compound  symmetry  case  theory  remark  result  experiment
chalcopyrite MgGeP2  -  +2.4% strain along [001], no Poisson relaxation  HSE06  -  calculated band gap 2.28 eV  unstrained MgGeP2 (sphalerite, F-43m): band gap 2.0 eV
KLiO  Cmce  -  DD-RSH-CAM  -  calculated direct gap Eg,dir 6.242 eV  -
HfAg5  P4/mmm  +2% (001) biaxial strain  PBEsol+SOC  -  density of states N(E) averaged over approximately EF ± 0.2 eV 0.578 states/eV per atom  -
GeSi5C5Sn  P3m1  +1.6% biaxial strain in the (0001) plane  SCAN  -  density of states N(E) averaged over approximately EF ± 0.4 eV 0.094 states/eV per atom  -
CsKS  P4/nmm  -  PBEsol  -  V/N 34.7 A^3/atom  -
Y2PTe  R-3m  -  HSE06  -  minimum optical phonon frequency ω_min at the Γ point (imaginary modes negative) 126.1 cm-1  -
GaAl2N3  I-4m2  -3% biaxial strain in the (001) plane, other dimensions held  LDA  doubtful  directional harmonic mean hole mass ⟨1/mh*⟩⁻¹ 0.661 m_e  -
YZr2N3  P-3m1  -  HISS  -  minimum optical phonon frequency ω_min at the Γ point (imaginary modes negative) 150.7 cm-1  -
CsNaMg2As2  P4mm  -  PBEsol  without LO-TO splitting  top zone-centre optical mode 296 cm-1  -
Li2H6S3O  Cm  -  RPA@r²SCAN  doubtful: the cell and its end members may not have kept one structure  ΔH_mix relative to LiH3O2 (C2/m) and LiH3S2 (C2/m) 59.46 meV/atom  -
Ca4AuGa  P4/mmm  -  PBEsol  -  electron-phonon resistivity at 300 K 21.5 μΩ cm  -
WTi5  R32  lattice fixed to that of WAl5  r2SCAN  without LO-TO splitting  top zone-centre optical mode 351 cm-1  -
NaRhSe2  P-3m1  -  PBEsol  doubtful  average electronic part of the relative permittivity 15.15; Tr(κL)/3 at room temperature 7.756 W m-1 K-1; κph(300 K) perpendicular to the c axis 10.65 W m-1 K-1; κL along the c axis at room temperature 1.966 W m-1 K-1; lattice thermal conductivity (κxx + κyy + κzz)/3 at room temperature with one isotope per element 7.922 W m-1 K-1; n∞ (orientational average) 3.892  -
In4NPSb2  I-4  -  LDA  -  V/N 25.7 A^3/atom  -
MgTa2Ti  P4/mmm  -  optB88-vdW  -  density of states N(E) averaged over approximately EF ± 0.2 eV 1.089 states/eV per atom; average band velocity magnitude at EF 2.510 10⁵ m/s  -
ScHfRuNi  F-43m  -  PBEsol  -  θD^el 321.1 K  -
Ca3GaO  Pm-3m  -  r²SCAN+rVV10  -  V/N 21.7 A^3/atom  -
NaLi2AuI4  I-42m  -  PBEsol  -  directional harmonic mean hole mass ⟨1/mh*⟩⁻¹ 1.023 m_e; Voigt–Reuss–Hill shear modulus 3.54 GPa; modulus of elasticity (Hill average) 9.95 GPa; elastic stiffness constant C11 21.35 GPa; elastic stiffness constant C12 15.47 GPa  -
Ca2RhAgGa  Imm2  -  GAM  -  formation enthalpy -0.25 eV/atom  -
Ti4Pt4Pb3Si  Amm2  -  rev-vdW-DF2  doubtful: it includes the strain energy of another functional's geometry  formation enthalpy -0.53 eV/atom  -
SnSi2  C2/m  -  GW (G0W0 from HSE06)  -  calculated band gap 0.80 eV  -
Bi2S3  R-3c  -  r2SCAN  without LO-TO splitting  top zone-centre optical mode 288 cm-1  -
MnPt7  Fm-3m  -  HSE06  not the ground state  density of states N(E) averaged over approximately EF ± 0.2 eV 0.513 states/eV per atom; spin polarization around the Fermi energy -19.22 %; Voigt–Reuss–Hill shear modulus 91.79 GPa; modulus of elasticity (Hill average) 245.1 GPa; elastic stiffness constant C11 333.8 GPa; elastic stiffness constant C12 203.9 GPa  -
La2NiGa  P4/mmm  -  HSE06  -  elastic stiffness constant C13 46.14 GPa; elastic stiffness constant C33 82.45 GPa; elastic stiffness constant C44 11.11 GPa; Voigt-Reuss-Hill Poisson ratio ν_VRH 0.363; polycrystalline longitudinal sound velocity 3.460 km/s; speed of sound (shear waves, polycrystal) 1.605 km/s  -
BaSr5Zr6O18  P-6m2  -  rigid-ion Morse (force field)  doubtful: the cell and its end members may not have kept one structure  ΔH_mix relative to BaZrO3 (P63/mmc) and SrZrO3 (P63/mmc) 0.512 meV/atom  -
CoTe5  P2/m  at a pressure of 2 GPa  PET-OMat-S (machine-learned potential)  doubtful  minimum optical phonon frequency ω_min at the Γ point (imaginary modes negative) -53.85 cm-1  -
Ga4P3As  P-43m  -  PET-MAD-S 1.6 (machine-learned potential)  -  Tr(κL)/3 at room temperature 41.85 W m-1 K-1; lattice thermal conductivity (κxx + κyy + κzz)/3 at room temperature with one isotope per element 43.35 W m-1 K-1  -
Al4NP2Sb  P-4m2  -  r2SCAN  without LO-TO splitting  top zone-centre optical mode 500 cm-1  -
Ge3C  R3m  -2.25% strain along [11-20], no Poisson relaxation  r2SCAN  doubtful  dimensionless electron–phonon coupling λel-ph 0.240; electron mean free path at room temperature 10.50 nm  -
TaHfSi  Fmmm  -  r²SCAN+SOC  -  density of states N(E) averaged over approximately EF ± 0.2 eV 0.545 states/eV per atom  -
ScTiZn4Al2  P4/mmm  -  r²SCAN+rVV10  -  formation enthalpy -0.20 eV/atom  -
YAlO3  Pnma  +1.2% strain applied along the [100] axis  LDA  -  calculated band gap 5.54 eV  -